Task: estimate the r²SCAN result for sperrylite (platinum diarsenide).
Answer: B/G 1.54, longitudinal elastic wave velocity (v$_l$) 5.20 km s⁻¹, transverse sound velocity 3.07 km s⁻¹, mean sound speed 3.40 km s⁻¹, Debye temperature 385 K and κ$_L$,min 0.91 W/(m·K)
In experiments on PtAs2 (Pa-3), the Debye temperature is 325 K (approximate).

Q: What does r2SCAN+rVV10 give for ordered Mg$_{0.25}$Cd$_{0.75}$Se (P$\bar{4}$3m)?
A: The B/G is 3.54, the longitudinal elastic wave velocity (v$_l$) is 3.80 km s⁻¹, the transverse sound velocity is 1.72 km s⁻¹, the mean sound speed is 1.94 km s⁻¹, the Debye temperature is 191 K and the κ$_L$,min is 0.44 W/(m·K).

Q: What does r²SCAN give for Y2MnCoSi2 (P-4m2) (remark: metallic, and in good metals electrons carry most of the heat)?
A: The B/G is 1.37, the longitudinal elastic wave velocity (v$_l$) is 5.79 km s⁻¹, the transverse sound velocity is 3.52 km s⁻¹, the mean sound speed is 3.89 km s⁻¹, the Debye temperature is 439 K and the κ$_L$,min is 1.0 W/(m·K).

Task: estimate the r²SCAN result for Ti$_2$AgZn intermetallic (P4/mmm) (remark: metallic, and in good metals electrons carry most of the heat).
Answer: B/G 1.93, longitudinal elastic wave velocity (v$_l$) 5.34 km s⁻¹, transverse sound velocity 2.95 km s⁻¹, mean sound speed 3.29 km s⁻¹, Debye temperature 387 K and κ$_L$,min 0.98 W/(m·K)

Q: What does r²SCAN give for Ag2HgO2 (P43212)?
A: The B/G is 3.80, the longitudinal elastic wave velocity (v$_l$) is 2.81 km s⁻¹, the transverse sound velocity is 1.24 km s⁻¹, the mean sound speed is 1.40 km s⁻¹, the Debye temperature is 165 K and the κ$_L$,min is 0.46 W/(m·K).

Task: estimate the r²SCAN result for AcRhH$_6$ (actinium rhodium hydride) (R$\bar{3}$m).
Answer: B/G 1.55, longitudinal elastic wave velocity (v$_l$) 4.18 km s⁻¹, transverse sound velocity 2.46 km s⁻¹, mean sound speed 2.73 km s⁻¹, Debye temperature 376 K and κ$_L$,min 1.1 W/(m·K)

Task: estimate the r²SCAN result for LaY$_3$Ru intermetallic (Cm) (remark: metallic, and in good metals electrons carry most of the heat).
Answer: B/G 2.57, longitudinal elastic wave velocity (v$_l$) 3.28 km s⁻¹, transverse sound velocity 1.66 km s⁻¹, mean sound speed 1.86 km s⁻¹, Debye temperature 180 K and κ$_L$,min 0.39 W/(m·K)

Q: What does r²SCAN give for La$_2$NiSn$_6$ intermetallic (Amm2) (remark: metallic, and in good metals electrons carry most of the heat)?
A: The B/G is 1.55, the longitudinal elastic wave velocity (v$_l$) is 4.10 km s⁻¹, the transverse sound velocity is 2.41 km s⁻¹, the mean sound speed is 2.67 km s⁻¹, the Debye temperature is 266 K and the κ$_L$,min is 0.56 W/(m·K).